Calculations on Ta2AsP [Imm2] (Imm2 order with 33% unlike pairs) with DFT-r2SCAN yield an electronic density of states near the Fermi level (within about 0.4 eV) of 0.184 states/eV per atom and a ΔE relative to the Imm2 ordered structure (17% unlike pairs) of -1.264 meV per atom.

Calculations on Ni2Pt3Fe [P-1] (C2/m order) with DFT (LDA) yield an electronic density of states near the Fermi level (within about 0.4 eV) of 1.169 states/eV per atom, a spin polarization P close to the Fermi level of -40.06 % and a maximum site-projected spin moment of 2.924 μB.

With WC, we obtain for Ni7W6 [R-3m] (+0.5% biaxial strain in the (0001) plane) an electronic density of states near the Fermi level (within about 0.4 eV) of 1.093 states/eV per atom.

Calculations on Zn7Mn [R-3m] with DFT-r2SCAN yield an electronic density of states near the Fermi level (within about 0.4 eV) of 0.313 states/eV per atom and a maximum site-projected spin moment of 3.281 μB.